Simulation summary

LAK predicts that KNaIn2Si2 (P4mm) (remark: doubtful: it includes the strain energy of another functional's geometry) has a formation energy of 0.02 eV/atom.
MACE-MPA-0 (machine-learned potential) predicts that tetragonal Ir5Al4Ge (P4/mmm) has a volume of 13.9 Å³ per atom.
revTPSS predicts that cubic ZrTaMo2 (Fm-3m) has a volume of 17.2 Å³ per atom.
HISS predicts that cubic NbSi (P213) has a volume of 15.7 Å³ per atom.
LDA gives tetragonal Mg5Se2Te3 (I-4m2) a CBM effective mass of 0.17 mₑ.
HSE06 gives tetragonal MnZn3Te4 (P-42m) (-0.8% isotropic strain within the (110) plane) a maximum zone-centre vibrational frequency of the computational cell of 210.9 cm^-1, a maximum spin magnetic moment on a single atom of 4.592 μB, an energy difference ΔE with respect to the unstrained lattice of 0.985 meV per atom and a mean in-plane normal stress in the tension-positive convention of -0.664 GPa.
r2SCAN predicts that NaCl-type MgSe (P = 4.5 GPa) has a directionally averaged lattice thermal conductivity κL at room temperature of 18.50 W/(m K) and an average lattice thermal conductivity of the isotopically pure crystal at room temperature of 19.36 W/(m K).
EV93 gives tetragonal KAuC2 (P42/mmc) (+2.4% biaxial strain in (001), no Poisson relaxation) a mean electronic dielectric constant ε∞ of 3.607, a static refractive index n(0) averaged over directions of 1.899 and a birefringence Δn (ne − no) of -0.317.